Simulation summary

[r²SCAN+SOC] A15 V3Ge, vanadium-site chromium, 1-in-24 replacement: density of states within about 0.4 eV of the Fermi energy = 1.155 states/eV per atom
[hybrid DFT (HSE06)] YSiO [R-3m]: computed bandgap energy = 1.15 eV
[WC] triclinic Fe4Rh4Ni5 [P-1, #2]: density of states within about 0.4 eV of the Fermi energy = 1.073 states/eV per atom, spin polarisation in the vicinity of the Fermi level = -20.30 %, largest single-site spin moment (m_max) = 2.873 Bohr magnetons
[DFT (r2SCAN)] tetragonal Mo6CoPt [P4/mmm, #123], neutral carbon in an interstitial position, supercell of 32 atoms: density of states within about 0.4 eV of the Fermi energy = 0.910 states/eV per atom
[PET-OMAD-S (machine-learned potential)] WRh2Cu [I4/mmm] (remark: without LO-TO splitting): highest-frequency Γ mode without LO–TO splitting = 234 cm-1
[hybrid DFT (HSE06)] WIr, (110) thin film, slab thickness ca. 8 Å, Miller indices {100} in the underlying cubic lattice, Co substitution at the outermost Ir positions: computed bandgap energy = 0.00 eV
[DFT (PBEsol)] orthorhombic LiEuPSe4 [Ama2, #40], neutral missing phosphorus atom, supercell of 28 atoms: density of states within about 0.4 eV of the Fermi energy = 1.334 states/eV per atom, spin polarisation in the vicinity of the Fermi level = 98.70 %, net spin magnetisation per cell = 27 Bohr magnetons, largest single-site spin moment (m_max) = 6.705 Bohr magnetons
[hybrid DFT (HSE06)] Sr3Mg2Al4 [C2/m], (110) surface, 8.8 Å film: computed bandgap energy = 0.00 eV
[HISS] ilmenite-type ZnSnO3, (10-11) facet, 17.5 Å thick film: E_vac − E_CBM = 4.60 eV
[MACE-MPA-0 (machine-learned potential)] tetragonal YbBi2O4I [P4/mmm, #123], neutral missing oxygen atom, 32-atom host supercell, chemical potentials taken from the elemental phases: energy of formation = -0.14 eV
[r²SCAN+D3(BJ)-ATM+SOC] tetragonal Pt2CuZn [P4/mmm, #123]: density of states within about 0.4 eV of the Fermi energy = 0.510 states/eV per atom
[DFT (r2SCAN)] orthorhombic Sn2Ge3C [Imm2, #44], (100) facet, 9.7 Å thick film: γ_surf = 0.59 J/m²
[DFT (PBEsol)] trigonal Co2Ag [P-3m1, #164], (10-10) facet, 4.5 Å thick film: magnetization M = 1.14 Bohr magnetons per atom
[DFT (LDA)] cubic YB6 [Pm-3m, #221], (110) facet, 5.8 Å thick film: WF = 5.42 eV [measured: YB6 (Pm-3m): work function = 2.2 eV (apparent (Richardson) work function, thermionic emission)]
[DFT (r2SCAN)] RuN2 [Pnnm], Mo substituting for Ru, 1 in 8: density of states within about 0.4 eV of the Fermi energy = 0.359 states/eV per atom
[hybrid DFT (HSE06)] tetragonal Mg2MnAu9 [P4/mmm, #123], neutral missing magnesium atom, supercell of 24 atoms: density of states within about 0.4 eV of the Fermi energy = 0.263 states/eV per atom, spin polarisation in the vicinity of the Fermi level = -7.30 %, net spin magnetisation per cell = 9.708 Bohr magnetons, largest single-site spin moment (m_max) = 4.621 Bohr magnetons
[HSE06+D3] monoclinic HfSn2S5Se [Cm, #8] (remark: doubtful): hole eff. mass (directional harmonic avg.) = 0.534 mₑ
[DFT (r2SCAN)] Hf4NiAl [I422], Zn substituting for Al, 1 in 4: density of states within about 0.4 eV of the Fermi energy = 1.072 states/eV per atom
[hybrid DFT (HSE06)] orthorhombic In2Ga3AsSb4 [Imm2, #44], (010) facet, 6.6 Å thick film: computed lowest direct band-gap energy E_dir = 0.531 eV
[TM] clinoenstatite-type MgGeO3, germanium-site silicon, 1-in-8 replacement (remark: doubtful: it includes the strain energy of another functional's geometry): ΔE_sub = -3.19 eV
[DFT (r2SCAN)] Mo6AgSe8 [R-3], neutral Se vacancy (next to 4 Mo), 30-atom cell, from the pure elements: energy of formation = 2.29 eV
[hybrid DFT (HSE06)] trigonal Au5CuSn6 [P-31m, #162], (11-20) facet, 3.7 Å thick film: WF = 4.40 eV
[MACE-MPA-0 (machine-learned potential)] orthorhombic Pt3Au [Cmmm, #65], gold-site gallium, 1-in-8 replacement: ΔE_sub = -1.91 eV
[DFT (LDA)] orthorhombic La3Pd2Au3 [Cmcm, #63], (110) facet, 7.7 Å thick film (remark: doubtful: it includes the strain energy of another functional's geometry): γ_surf = 1.28 J/m²
[optPBE-vdW] Cu2CrS4 [P-42m]: average volume per atom = 21.1 Å³/atom
[DFT (r2SCAN)] NaBaTa2O6 [Cmmm], neutral Ta vacancy, 30-atom cell: average outward displacement of the defect's nearest neighbors = 0.157 Å, largest displacement magnitude among host-lattice atoms = 0.743 Å
[DFT (PBEsol)] orthorhombic PbHg3Se4 [Pmn2_1, #31]: average volume per atom = 31.2 Å³/atom
[DFT (PBEsol)] tetragonal PtCuGa4 [P4/mmm, #123], (101) facet, 13.5 Å thick film: WF = 4.40 eV
[DFT (r2SCAN)] rhombohedral Au3ZnSn3 [R-3, #148], (11-20) facet, 7.9 Å thick film: average nearest-neighbour interatomic distance = 2.659 Å, film thickness measured between the outermost atomic centers = 6.263 Å, shortest interatomic distance = 2.540 Å
[OFR2] Ca2Pd2Cu [C2/m], Pt substituting for Pd, 1 in 12: density of states within about 0.4 eV of the Fermi energy = 0.359 states/eV per atom
[rVV10] hexagonal AsSeCl [P6_3mc, #186], 2D form, layer count 3: computed bandgap energy = 0.00 eV
[DFT (PBEsol)] Ga6P5As [P31m]: B0 = 82 GPa